Task: estimate the r²SCAN result for LaCo2Ni3 (Pmma).
Answer: net magnetic moment μ 0.7 Bohr magnetons per atom

Task: estimate the r²SCAN result for NaU3O5S3 (P-62m).
Answer: number of electrons in occupied 3p states per S atom 4.5 and centroid of the occupied S 3p PDOS (E_VBM = 0) -2.26 eV

Q: What does r²SCAN give for CaLa5Ir4 (C2/m)?
A: The mean Bader charge on calcium atoms is 1.32 e, the mean Bader charge on lanthanum atoms is 1.28 e and the mean Bader charge on iridium atoms is -1.94 e.

Task: estimate the r²SCAN result for Ca4IrSn8 (Pmm2).
Answer: mean Bader charge on calcium atoms 1.35 e, mean Bader charge on iridium atoms -1.52 e and mean Bader charge on tin atoms -0.49 e

Q: What does r²SCAN give for CaYAg2Ga4 (Amm2)?
A: The ρ × λ (worst axis) is 32.3 ×10⁻¹⁶ Ω m².

Q: What does r2SCAN+rVV10 shifted to the HSE06 gap give for Zn2TcBr8 (C2/m)?
A: The refractive index at 589 nm for light polarized along b is 2.44, the refractive index at 589 nm for light polarized at 14° to a is 2.59 and the index of refraction at 589 nm for light polarized 14° from the c-axis is 2.75.

Q: What does r2SCAN+rVV10 give for YGaTe3 (Ama2)?
A: The energy above the convex hull is 55 meV/atom, the cohesive energy E_c is 3.96 eV per atom, the ρ is 5.04 g cm⁻³ and the formation energy with SOC is -0.971 eV per atom.

Task: estimate the r2SCAN+rVV10 result for Tl2TbDyS4 (P2/m).
Answer: NN Dy–S separation 2.74 Å, NN Tb–S separation 2.75 Å and NN Tl–S separation 3.21 Å

Q: What does r²SCAN give for LaHfN2 (R-3m) (remark: metallic, and in good metals electrons carry most of the heat)?
A: The κ_e (Wiedemann–Franz, 300 K) is 34 W m⁻¹ K⁻¹, the Pugh's ratio B/G is 1.56, the longitudinal sound velocity v_L is 6.00 km/s, the transverse wave speed c_T is 3.53 km/s, the mean sound velocity v_m is 3.91 km/s, the θ_D is 480 K and the lower limit of lattice thermal conductivity is 1.2 W m⁻¹ K⁻¹.

Q: What does r²SCAN give for Tl3Sc(PO4)2 (P-3m1)?
A: The average Bader volume per Tl atom is 26.6 Å³, the average Bader volume per Sc atom is 8.3 Å³, the average Bader volume per P atom is 2.7 Å³ and the average Bader volume per O atom is 15.0 Å³.

Q: What does r²SCAN give for NiPd6Al2 (Fmmm)?
A: The stiffness coefficient c11 is 235 GPa, the stiffness coefficient c12 is 158 GPa, the stiffness coefficient c13 is 120 GPa, the stiffness coefficient c22 is 209 GPa, the stiffness coefficient c23 is 154 GPa and the stiffness coefficient c33 is 236 GPa.

Task: estimate the r2SCAN+rVV10 result for SnN2I2 (C2/m).
Answer: EFG V_zz (I) 2.55 ×10²¹ V/m², iodine electric field gradient (EFG) asymmetry parameter 0.10, absolute value of the nuclear quadrupole coupling constant of iodine 42.4 MHz and max. NQR freq. (I) 12.7 MHz

Task: estimate the r²SCAN result for K2(ClF4)(HF2) (P-1).
Answer: energy offset between the first and second valence bands 0.51 eV

Q: What does r2SCAN+rVV10 give for C12H14N2O7S (P-1)?
A: The m*_h,a is 1.1 m0.

Q: What does r²SCAN give for Hf2InB (P63/mmc)?
A: The mean Bader charge on hafnium atoms is 1.56 e, the mean Bader charge on indium atoms is -0.90 e and the mean Bader charge on boron atoms is -2.23 e.

Q: What does r²SCAN give for SnB2S4 (P2_1/c)?
A: The G is 22.8 GPa, the Young's modulus is 57.1 GPa, the Poisson's ratio ν is 0.25, the ρ is 3.39 g cm⁻³, the bulk modulus (K) is 34.0 GPa and the universal elastic anisotropy index is 2.2.

Q: What does r²SCAN give for half-Heusler TiRhSb?
A: The electron effective mass m_n* (density of states) is 1.5 m0, the N_C (300 K) is 4.8e+19 cm^-3, the CB1–CB2 separation is 0.15 eV, the hole effective mass m_h* is 0.94 m0, the hole DOS mass m_dh is 3.1 m0 and the N_v at room temperature is 1.3e+20 cm^-3.

Q: What does r²SCAN give for Mg2Ir3Sn (Cmmm)?
A: The DOS at E_F with SOC is 0.20 per eV per atom.

Q: What does r²SCAN give for Ir3InAl2 (P4/mmm)?
A: The enthalpy of formation is -0.7 eV per atom.

Q: What does r2SCAN+rVV10 give for AgHgSBr (Pmma)?
A: The ρ is 6.70 g cm⁻³.
Experimentally, AgHgSBr (orthorhombic) has a density of 6.59 g/cm³ (X-ray density).

Q: What does r²SCAN give for Y3CuSi3 (C2/m)?
A: The stiffness coefficient c11 is 184 GPa, the stiffness coefficient c12 is 60.1 GPa, the stiffness coefficient c13 is 36.1 GPa, the stiffness coefficient c22 is 175 GPa, the stiffness coefficient c23 is 59.2 GPa and the stiffness coefficient c33 is 196 GPa.

Task: estimate the r²SCAN result for ZrNiCuAl (F-43m).
Answer: imaginary part of the interband dielectric function at 0.5 eV 6.1, imaginary part of the interband dielectric function at 0.75 eV 54, imaginary part of the interband dielectric function at 1 eV 40, imaginary part of the interband dielectric function at 1.25 eV 29, imaginary part of the interband dielectric function at 1.5 eV 22 and imaginary part of the interband dielectric function at 2 eV 14

Task: estimate the r²SCAN result for Hf3Zr3AuSb2 (P-62m).
Answer: DOS at E_F with SOC 0.54 per eV per atom

Q: What does r²SCAN give for Co3PdSb12 (R-3)?
A: The logarithmic derivative of the magnetic moment with respect to volume is 5.79 and the bulk modulus (K) is 86.3 GPa.

Task: estimate the r²SCAN result for SmPd2Ga (Pnma).
Answer: number of electrons in occupied 5d states per Sm atom 2.0, occupied Sm 5d band centre relative to E_F -2.52 eV, number of electrons in occupied 4d states per Pd atom 9.3, occupied Pd 4d band centre relative to E_F -3.25 eV, number of electrons in occupied 4s states per Ga atom 1.2 and occupied Ga 4s band centre relative to E_F -6.88 eV

Task: estimate the r²SCAN result for La2Zn6Si3 (P-62m).
Answer: imaginary part of the interband dielectric function at 3 eV 22 and imaginary part of the interband dielectric function at 5 eV 8.4

Task: estimate the r2SCAN+rVV10 result for C20H36BrCuN4 (I-4m2).
Answer: average Bader volume per N atom 18.0 Å³, average Bader volume per H atom 7.0 Å³, average Bader volume per Cu atom 13.9 Å³, average Bader volume per C atom 9.9 Å³ and average Bader volume per Br atom 40.3 Å³

Q: What does r²SCAN give for Sc3Ru2Ge3 (Cmcm)?
A: The ρ × λ (worst axis) is 58.6 ×10⁻¹⁶ Ω m².

Task: estimate the r2SCAN+rVV10 result for C2H5CuO4P (P2_1/c).
Answer: Pugh's ratio B/G 2.04, longitudinal sound velocity v_L 4.02 km/s, transverse wave speed c_T 2.19 km/s, mean sound velocity v_m 2.44 km/s, θ_D 337 K and lower limit of lattice thermal conductivity 1.0 W m⁻¹ K⁻¹

Task: estimate the r²SCAN result for CaAl5 (P6/mmm).
Answer: number of electrons in occupied 3p states per Al atom 2.3 and occupied Al 3p band centre relative to E_F -3.70 eV

Task: estimate the r²SCAN result for low-temperature Cu7PS6.
Answer: mean Bader charge on copper atoms 0.48 e, mean Bader charge on phosphorus atoms 1.40 e and mean Bader charge on sulfur atoms -0.80 e

Task: estimate the r2SCAN+rVV10 shifted to the HSE06 gap result for CsLa2CuTeS3 (Cmcm).
Answer: refractive index along the a axis at 589 nm 2.64, refractive index at 589 nm for light polarized along b 2.49 and index of refraction for c-polarized light (589 nm) 2.60